compound & space group & measured & functional & result \\
\hline
PbLu2Se4 & Pnma & density 7.8206 g/cm³ (orthorhombic, calculated from X-ray cell) & r²SCAN & ρ 7.74 g cm⁻³; signed distance to the hull of all other phases (positive above) 11 meV atom⁻¹; atomisation energy per atom 4.76 eV/atom \\
cherepanovite (RhAs) & - & density 9.72 g/cm³ (cherepanovite, natural mineral with minor Ru, Pt, Ni, calculated from X-ray cell) & r²SCAN & ρ 9.44 g cm⁻³; signed distance to the hull of all other phases (positive above) 24 meV atom⁻¹; N(E_F) 0.43 per eV per atom \\
Sr2Bi2O5 & P21/m & Sr2Bi2O5 (phase not stated): density 6.628 g/cm³ (from XRD lattice parameters) & r²SCAN & ρ 6.55 g cm⁻³; signed distance to the hull of all other phases (positive above) -26 meV atom⁻¹; atomisation energy per atom 4.61 eV/atom \\
BaZnO2 & P3121 & - & r²SCAN & ρ 5.79 g cm⁻³; signed distance to the hull of all other phases (positive above) -11 meV atom⁻¹; atomisation energy per atom 4.54 eV/atom \\
HgInPSe & R3m & - & r²SCAN & ρ 6.45 g cm⁻³; signed distance to the hull of all other phases (positive above) 22 meV atom⁻¹; atomisation energy per atom 2.53 eV/atom \\
quadruple perovskite BiCu3Mn4O12 & - & - & r²SCAN & ρ 6.99 g cm⁻³; signed distance to the hull of all other phases (positive above) 18 meV atom⁻¹; atomisation energy per atom 4.61 eV/atom; N(E_F) 0.20 per eV per atom \\
Cd(SH)I & P63mc & - & r2SCAN+rVV10 & ρ 4.69 g cm⁻³; signed distance to the hull of all other phases (positive above) 17 meV atom⁻¹; atomisation energy per atom 2.56 eV/atom \\
Cu2ZnGeTe2S2 & C2 & - & r2SCAN+rVV10 & ρ 5.46 g cm⁻³; signed distance to the hull of all other phases (positive above) 56 meV atom⁻¹; atomisation energy per atom 3.48 eV/atom \\
Sc3Rh4Cu & P4/mmm & - & r²SCAN & ρ 8.20 g cm⁻³; signed distance to the hull of all other phases (positive above) 30 meV atom⁻¹; atomisation energy per atom 5.53 eV/atom; N(E_F) 0.42 per eV per atom \\
Be2SnSiAs4 & I-4 & - & r²SCAN & ρ 4.69 g cm⁻³; signed distance to the hull of all other phases (positive above) 14 meV atom⁻¹; atomisation energy per atom 3.64 eV/atom \\
InAl7N8 & Cm & - & HSE & ρ 3.94 g cm⁻³; signed distance to the hull of all other phases (positive above) 54 meV atom⁻¹ \\
CuMn2O4 & P4332 & CuMn2O4 (Fd-3m): density 5270 kg/m³ & r2SCAN+U & ρ 5.40 g cm⁻³; signed distance to the hull of all other phases (positive above) 31 meV atom⁻¹ \\